Simulation summary

With PBEsol, we obtain for a vanadium substitutional on niobium in CuAu-type NbIr (1 of 16 replaced) an electronic density of states near the Fermi level (within about 0.4 eV) of 0.843 states/eV per atom.
With HSE12, we obtain for YMnRuC₂ [#119] an electronic density of states near the Fermi level (within about 0.4 eV) of 0.291 states/eV per atom, a spin polarisation in the vicinity of the Fermi level of 6.49 % and a largest local spin magnetic moment μ_spin of 2.861 Bohr magnetons.